Calculated properties

When a (10-10)-oriented film of Pd6Sn2Si (about 12 Å thick (on the ordered crystal's own axes)) is calculated with GGA-PBEsol, the cell length a is 3.417 angstrom, the cell parameter along the b axis is 6.924 angstrom, the average nearest-neighbour interatomic distance is 2.522 angstrom and the thickness between the outermost atoms is 10.17 angstrom.

When Hg incorporated on the Ga sublattice in Cr3GaN [R-3m, #166] (1 in 7) is calculated with r²SCAN, the substitution energy is 1.44 eV.

We ran r2SCAN+rVV10 on TiRuAgAl [I-4m2, #119] and found that its average volume per atom is 15.0 Å^3/atom.

When I substituting for Cl (next to 1 Ag) in Cs2AgAuCl6 [I4/mmm] (1 in 24) is calculated with r²SCAN, the cell length a is 7.356 angstrom, the cell length c is 11.32 angstrom, the mean separation between the doped site and its nearest neighbour (NN) is 2.646 angstrom and the change in average atomic volume is 2.273 %.

When the (11-20) surface of In2Al3P3Sb2 [R3m] (8.3 Å film) is calculated with HSE06 (remark: doubtful: it includes the strain energy of another functional's geometry), the E_surf is 0.49 J/m².

When Ti5Nb4 [Fmmm, #69] is calculated with r²SCAN, the near-Fermi-level density of states (DOS, window half-width ≈ 0.4 eV) is 1.585 states/eV per atom.

We ran HSE06 on a (010) slab of ordered Mg0.5Hg0.5Se [Cm, #8] (10.7 Å film) and found that its average nearest-neighbour interatomic distance is 2.563 angstrom, its slab thickness between the outermost nuclei is 9.059 angstrom and its separation of the closest pair of atoms is 2.504 angstrom.

We ran GGA-PBEsol on Ga incorporated on the Zn sublattice (4-fold site) in LaZn3In [C2/m, #12] (1 in 18) and found that its near-Fermi-level density of states (DOS, window half-width ≈ 0.4 eV) is 0.445 states/eV per atom.

When Y4CoIrPd [P2/m, #10] is calculated with r²SCAN, the average volume per atom is 22.3 Å^3/atom.

We ran optB88-vdW on Y substituting for Sn in Au5Sn [R32] (1 in 4) (remark: doubtful: it includes the strain energy of another functional's geometry) and found that its substitution energy is -3.09 eV.

We ran HSE06 on Sc incorporated on the Ca sublattice in CaZnPtGe2 [I-4m2, #119] (1 in 5) (remark: doubtful: it includes the strain energy of another functional's geometry) and found that its substitution energy is 0.09 eV.

When a (100) film of HfRhSi (about 13 Å thick, with Zr for the outermost Hf) is calculated with HSE06, the near-Fermi-level density of states (DOS, window half-width ≈ 0.2 eV) is 0.361 states/eV per atom.

We ran GGA-PBEsol on Ti4V2C3N3 [P3m1, #156] and found that its near-Fermi-level density of states (DOS, window half-width ≈ 0.4 eV) is 0.435 states/eV per atom.

We ran vdW-DF3-opt2 on Ti3Co4Cu [R-3m, #166] and found that its near-Fermi-level density of states (DOS, window half-width ≈ 0.4 eV) is 0.789 states/eV per atom.

We ran r2SCAN+rVV10 on a neutral Ru interstitial in SrRuP [P4/nmm] (24-atom cell, from the pure elements) and found that its formation enthalpy is 1.80 eV.

We ran AM05 on Si incorporated on the Al sublattice in Ti4Al3 [Cmmm, #65] (1 in 12) and found that its near-Fermi-level density of states (DOS, window half-width ≈ 0.4 eV) is 0.683 states/eV per atom.